Computed values

YCo4Si [P-6m2] | DFT-r2SCAN | volume 13.8 Å³/atom
orthorhombic Ba2ZnZrS5 [Pmc2_1, no. 26] | DFT-r2SCAN | formation energy -1.86 eV/atom
monoclinic Nd4Cu5O11 [C2/m, no. 12] | r2SCAN+U | density 6.72 g/cm³ | energy above competing phases 32 meV/atom
(110)-oriented cubic TiMnRuGa surface [F-43m, no. 216] | r2SCAN+rVV10 | work function 4.62 eV
TiTaN3 [R3c] | r2SCANh | theoretical least direct gap 2.16 eV | theoretical band gap with spin-orbit coupling 2.07 eV | density 8.23 g/cm³ | energy above competing phases 127 meV/atom
orthorhombic MgZn2Se3 [Cmc2_1, no. 36] | DFT-r2SCAN | volume 23.9 Å³/atom
SrZn2AsP [Pnma] | PET-MAD, harmonic, on a structure that the potential relaxed and DFT didn't | lowest optical phonon at Γ (negative if imaginary) by a learned potential 54 cm⁻¹ | highest phonon at Γ without the LO shift by a learned potential 338 cm⁻¹ | lowest phonon among the waves that double the cell (negative if imaginary) by a learned potential 33 cm⁻¹ | most imaginary phonon (negative, or 0 if there is none) by a learned potential 0 cm⁻¹ | top of the phonon spectrum by a learned potential 340 cm⁻¹ | mean phonon frequency by a learned potential 155 cm⁻¹
tetragonal LiAg2VO4 [P4_2/mcm, no. 132] | DFT-r2SCAN | density 5.28 g/cm³ | energy above competing phases 43 meV/atom | cohesive energy 4.57 eV/atom
LaCu2InO5 [Pc] | DFT-r2SCAN | volume 13.4 Å³/atom
monoclinic manganic fluoride (MnF3) [C2/c, no. 15] | r2SCAN+U | largest atomic moment 3.31 μB | magnetisation 0.92 T | lead of parallel spins over the best other order 8 meV per magnetic atom [experimental value: ordered moment = 4 μB (monoclinic, for Mn, 4.2 K)]
cubic SrCr3O4 [Pm-3n, no. 223] | r2SCAN+U | theoretical band gap 1.85 eV
Re9Os9B2 [Pmm2] | DFT-r2SCAN | volume 13.5 Å³/atom
trigonal Cr2NbN2 [P-3, no. 147], double counting: fixed, bands: r2scan, kelvin: 600 | r2SCAN+DMFT at 600 K with a fixed double counting | magnetic ions' share of the states at the poorer edge of the gap by DMFT, taken as 0 if there is no gap or a wide band sets it 0.00 %
trigonal MnAl3PS4 [P3m1, no. 156] | r2SCAN+rVV10 | magnetisation with spins free to turn 0.00 T | net moment per magnetic atom with spins free to turn 0.00 μB
tetragonal RhNb2O7 [P4/mbm, no. 127] | r2SCAN+rVV10 (remark: the magnetic order is undecided) | magnetic moment 0.00 μB/atom
triclinic AcMnN2 [P1, no. 1] | DFT-r2SCAN | volume 16.0 Å³/atom
rhombohedral Ga2GeTe3 [R3m, no. 160] | DFT-HSE06 | theoretical least direct gap 0.73 eV | theoretical band gap with spin-orbit coupling 0.20 eV
Mn2GaN [P63/mmc] | DFT-r2SCAN | density 6.71 g/cm³ | energy above competing phases 35 meV/atom | cohesive energy 3.94 eV/atom | states at Fermi level 0.43 per eV per atom
Fr4SrCdPo4 [I222], (211) surface | r2SCAN+rVV10 | surface energy 0.27 J/m2
orthorhombic LaAgMgSe3 [Amm2, no. 38] | r2SCAN+rVV10 | theoretical band gap 0.00 eV
rhombohedral yttrium sesquioxide (Y2O3) [R3, no. 146] | DFT-r2SCAN | density 4.19 g/cm³ | cohesive energy 6.92 eV/atom [experimental value: Y2O3 (Ia-3): cohesive energy = 6.92 eV per atom; Y2O3 (cubic, Ia-3): density = 5.03 g/cm³ (theoretical density)]
trigonal Mg10MnBi6Te2 [P3m1, no. 156] | r2SCAN+rVV10 | energy above competing phases 35 meV/atom
Ti5Co2Pd13 [P4/m] | DFT-r2SCAN | density 10.04 g/cm³ | energy above competing phases 36 meV/atom | cohesive energy 4.87 eV/atom | states at Fermi level 0.35 per eV per atom
tetragonal Mg3FeInN4 [P-42m, no. 111] | DFT-r2SCAN | volume 14.0 Å³/atom